Within r²SCAN+rVV10, Na (100) on a ThGe (100) substrate is found to have a work of interfacial separation of 0.816 J/m2, a shortest distance across the interface of 2.82 Å and a contact potential difference Φ(Na) − Φ(ThGe) of -1.14 eV.
Within r²SCAN+rVV10, In (101) on a V6Si5 (010) substrate is found to have a work of interfacial separation of 2.07 J/m2, a shortest distance across the interface of 2.70 Å and a contact potential difference Φ(In) − Φ(V6Si5) of -0.225 eV.
Within r²SCAN+rVV10, AlGa3N4 (010) [wurtzite (11-20)] on a WSe2 (0001) substrate is found to have a work of interfacial separation of 0.369 J/m2, a shortest distance across the interface of 3.07 Å and an interface dipole of 0.362 eV.
ScN (100) on a CuScO2 (10-10) substrate was studied in r²SCAN+rVV10, where its work of interfacial separation equals 1.28 J/m2, its shortest distance across the interface equals 2.01 Å and its interface dipole equals -0.915 eV.
Within r²SCAN+rVV10, PaN (111) on a Cu2ZnSiS4 (010) substrate (remark: this method failed a lab check: work of separation) is found to have a work of interfacial separation of 2.46 J/m2.
CdGeAs2 (110) on a BaSnO3 (110) substrate was studied in r²SCAN+rVV10, where its work of interfacial separation equals 1.28 J/m2, its shortest distance across the interface equals 1.85 Å and its interface dipole equals 0.460 eV.
rhombohedral MoS2 (0001) on a TiO2 (101) [P4_2/mnm] substrate was studied in r²SCAN+rVV10, where its work of interfacial separation equals 0.377 J/m2, its shortest distance across the interface equals 2.99 Å and its interface dipole equals -0.174 eV.
Within r²SCAN+rVV10, Ba3P14 (010) on a Ca2SnO4 (101) substrate is found to have a work of interfacial separation of 0.950 J/m2, a shortest distance across the interface of 2.47 Å and an interface dipole of 1.39 eV.
ThRh3 (100) on a bcc W (110) substrate was studied in r²SCAN+rVV10, where its work of interfacial separation equals 5.59 J/m2, its shortest distance across the interface equals 2.48 Å and its contact potential difference Φ(ThRh3) − Φ(W) equals -0.229 eV.
AlP (110) on a Bi2O2Te (101) substrate was studied in r²SCAN+rVV10, where its work of interfacial separation equals 0.821 J/m2, its shortest distance across the interface equals 1.73 Å and its interface dipole equals 1.48 eV.
Na (110) on a ScGe (010) substrate, fit 4 was studied in r²SCAN+rVV10, where its work of interfacial separation equals 0.654 J/m2, its shortest distance across the interface equals 3.03 Å and its contact potential difference Φ(Na) − Φ(ScGe) equals 0.176 eV.
Re (0001) on a RuIn3 (101) substrate was studied in r²SCAN+rVV10 (remark: this method failed a lab check: work of separation), where its work of interfacial separation equals 2.92 J/m2.
KLaS2 (0001) on a hexagonal MoTe2 (0001) substrate, fit 2 was studied in r²SCAN+rVV10, where its work of interfacial separation equals 0.207 J/m2, its shortest distance across the interface equals 3.45 Å and its interface dipole equals -1.84 eV.
Li (110) on a Ta2C (01-11) substrate was studied in r²SCAN+rVV10, where its work of interfacial separation equals 2.13 J/m2, its shortest distance across the interface equals 2.08 Å and its contact potential difference Φ(Li) − Φ(Ta2C) equals -1.33 eV.
GeSe (001) on a Sb2Te3 (0001) substrate was studied in r²SCAN+rVV10, where its work of interfacial separation equals 0.256 J/m2, its shortest distance across the interface equals 3.22 Å and its interface dipole equals 0.0732 eV.
Within r²SCAN+rVV10, WSe2 (0001) on a Se (10-10) substrate is found to have a work of interfacial separation of 0.258 J/m2, a shortest distance across the interface of 3.34 Å and an interface dipole of 0.0165 eV.
Within r²SCAN+rVV10, C2/m As2Te3(100) on F-43m ZnS(110), fit 2 is found to have a work of interfacial separation of 0.239 J/m2, a shortest distance across the interface of 2.84 Å and an interface dipole of -0.573 eV.
Within r²SCAN+rVV10, ZrSi2 (021) on an Y2SiO5 (11-1) substrate, fit 2 (remark: this method failed a lab check: work of separation) is found to have a work of interfacial separation of 0.980 J/m2.
CuMnAs (100) on an Ag3PS4 (010) substrate was studied in r²SCAN+rVV10 (remark: this method failed a lab check: work of separation), where its work of interfacial separation equals 1.57 J/m2.
Within r²SCAN+rVV10, HfS2 (0001) on a 6H SiC (0001)B substrate is found to have a work of interfacial separation of 0.794 J/m2, a shortest distance across the interface of 2.21 Å and an interface dipole of 0.191 eV.
RuIn3 (100) on a monoclinic BiVO4 (010) substrate was studied in r²SCAN+rVV10, where its work of interfacial separation equals 0.905 J/m2, its shortest distance across the interface equals 2.10 Å and its interface dipole equals -0.945 eV.
tetragonal PbTiO3 (100) on a tetragonal BaTiO3 (110) substrate, fit 4 was studied in r²SCAN+rVV10, where its work of interfacial separation equals 1.30 J/m2, its shortest distance across the interface equals 1.89 Å and its interface dipole equals 0.436 eV.
Within r²SCAN+rVV10, Ca3WO6 (10-1) on a CuInSe2 (110) substrate is found to have a work of interfacial separation of 1.03 J/m2, a shortest distance across the interface of 1.95 Å and an interface dipole of -0.934 eV.
Ca (111) on a HfSiO4 (101) substrate, fit 3 was studied in r²SCAN+rVV10 (remark: this method failed a lab check: work of separation), where its work of interfacial separation equals 1.56 J/m2.
LiRhO2 (0001) on a BeSe (110) substrate was studied in r²SCAN+rVV10, where its work of interfacial separation equals 0.415 J/m2, its shortest distance across the interface equals 2.57 Å and its interface dipole equals -0.762 eV.
Within r²SCAN+rVV10, NbPd3 (001) on an Ag (100) substrate is found to have a work of interfacial separation of 2.91 J/m2, a shortest distance across the interface of 2.67 Å and a contact potential difference Φ(NbPd3) − Φ(Ag) of 0.462 eV.
ScB2 (10-11) on a Ru (10-10) substrate, fit 4 was studied in r²SCAN+rVV10, where its work of interfacial separation equals 5.02 J/m2, its shortest distance across the interface equals 1.99 Å and its contact potential difference Φ(ScB2) − Φ(Ru) equals -0.979 eV.
Within r²SCAN+rVV10, Ia-3d Y3Al5O12(110) on F-43m VFeSb(110) is found to have a work of interfacial separation of 1.94 J/m2, a shortest distance across the interface of 1.77 Å and an interface dipole of -0.0436 eV.
PrOCl (001) on a tetragonal PbTiO3 (100) substrate was studied in r²SCAN+rVV10, where its work of interfacial separation equals 0.633 J/m2, its shortest distance across the interface equals 2.65 Å and its interface dipole equals -0.742 eV.
TiO2 (112) [I4_1/amd] on a MgAs4 (100) substrate was studied in r²SCAN+rVV10, where its work of interfacial separation equals 0.533 J/m2, its shortest distance across the interface equals 1.97 Å and its interface dipole equals 0.754 eV.
BaO (100) on a Sr2ZnN2 (001) substrate was studied in r²SCAN+rVV10, where its work of interfacial separation equals 1.45 J/m2, its shortest distance across the interface equals 2.51 Å and its interface dipole equals 0.123 eV.
Within r²SCAN+rVV10, I4/mmm TiAl3(112) on P63/mcm Ti5Si3(10-10), fit 2 is found to have a work of interfacial separation of 3.42 J/m2, a shortest distance across the interface of 2.48 Å and a contact potential difference Φ(TiAl3) − Φ(Ti5Si3) of 0.537 eV.